Calculated properties

## RbAlO$_{2}$ (Pna2$_{1}$, orthorhombic), -1% (001) biaxial strain
PBE results
E(ε) − E(0): 1.275 meV per atom
mean biaxial stress (tension positive): -1.137 GPa

## MoCoNiCu (I$\bar{4}$m2, tetragonal), sheared by +2.25% between the [110] and [001] axes
EAM (force field) results
E(ε) − E(0): 1.420 meV per atom
shearing stress (τ): 1.643 GPa

## In2GaAlO6 (P-6m2), -0.5% biaxial strain in the (0001) plane
PBEsol results
E(ε) − E(0): 0.551 meV per atom
mean biaxial stress (tension positive): -1.559 GPa

## ordered W$_{0.5}$Mo$_{0.5}$Se$_{2}$ (P$\bar{6}$m2, hexagonal), +2.4% (0001) biaxial strain
PET-OMAD-S+D3(BJ) (machine-learned potential) results
E(ε) − E(0): 15.96 meV per atom
mean biaxial stress (tension positive): 5.460 GPa